bare TiN(100) slab, reaction C2H5S2* → C2H4S + S* + H* at a full inhibitor layer of 1,2-ethanedithiol (bound by ethanedithiol → C2H5S2* + ½ H2; 3.4 per nm²), lateral cell area: 1.78 nm² by transition-state theory on rev-vdW-DF2//r2SCAN+rVV10 (remark: r2SCAN+rVV10 missed its lab check on layers' densities and losses; faster ways of decomposing weren't searched; with estimated vibrations) => log10 of the net rate per site in s⁻¹ at 150 °C, for this reaction in the absence of competing ones -12.0, log10 of the net rate per site in s⁻¹ at 250 °C, for this reaction in the absence of competing ones -6.8, log10 of the net rate per site in s⁻¹ at 350 °C, for this reaction in the absence of competing ones -3.3, log10 of the net rate per site in s⁻¹ at 450 °C, for this reaction in the absence of competing ones -0.8
a-HfO₂ (6.7 OH/nm²), reaction O-[C3H9Si]* + InMe3 → O-InMe2* + [C3H9Si]Me (InMe3 = trimethylindium) at a full inhibitor layer of (dimethylamino)trimethylsilane (bound by SiMe3(NMe2) + H* → SiC3H9* + C2H7N; 2.5 per nm²), less one molecule per cell,, at a gas pressure of 10 Pa, in a 1.19 nm² simulation cell by transition-state theory on ωB97M-V//r2SCAN+rVV10 (remark: not checked against measurements; one patch of a glass that a learned potential made; with estimated vibrations) => log10 of the net rate per site in s⁻¹ at 150 °C, for this reaction in the absence of competing ones -18.0, log10 of the net rate per site in s⁻¹ at 250 °C, for this reaction in the absence of competing ones -14.9, log10 of the net rate per site in s⁻¹ at 350 °C, for this reaction in the absence of competing ones -12.9